DFT results

Q: What does r2SCAN meta-GGA give for Mg2Pb10Te3Se6S3 [I4/mmm, No. 139] (remark: doubtful: the cell and its end members may not have kept one structure)?
A: The energy of mixing from Pb5MgSe3S3 and Pb5MgTe3Se3 in the P4/mmm structure is 10.32 meV/atom.